Computed values

Within r2SCAN, a (11-20)-oriented trigonal RbLiRhF$_6$ surface in P312, No. 149 (5.3-Å-thick slab) is found to have an E$_{vac}$ − E$_{CBM}$ of 6.80 eV.
Within PBEsol, the point defect Cu$_{i}^{×}$ in trigonal InGa$_5$Al$_2$N$_8$ in P3m1, No. 156 (supercell size: 48 atoms) (remark: doubtful) is found to have a M$_{tot}$ per cell of 0.124 μB and a maximum atom-resolved spin moment of 0.010 μB.
Within PBEsol, hexagonal Ti$_3$Se$_4$ in P6$_3$/m, No. 176 is found to have a DOS near E$_F$ (about ±0.4 eV) of 0.557 states/eV per atom.
a (110)-oriented tetragonal NbW surface in P4/nmm, No. 129 (11.2-Å-thick slab) was studied in PBEsol, where its surface energy per unit area equals 3.74 J/m^2.
The point defect Ti$_{Hf}$ (next to 4 C and 2 N) in tetragonal Hf$_2$NbCN$_2$ in I4mm, No. 107 (sublattice concentration 1/10) was studied in HISS, where its DOS near E$_F$ (about ±0.4 eV) equals 0.251 states/eV per atom.
Within PBEsol+D3, Be substituting for Al (site 2 of 3) in Ga5Al3As8 in R3m (1 in 9) (remark: doubtful: it includes the strain energy of another functional's geometry) is found to have a substitution energy E$_{sub}$ of 0.97 eV.
Within SevenNet-l3i5 (machine-learned potential), tetragonal AuCu$_4$Zn$_4$ in I4/mmm, No. 139 is found to have a K$_0$ of 119 GPa.
Within HSE06+D3(BJ), a 2D sheet of monoclinic TiMoReS$_6$ in Cm, No. 8 (1L nanosheet) is found to have a DOS near E$_F$ (about ±0.2 eV) of 0.108 states/eV per atom.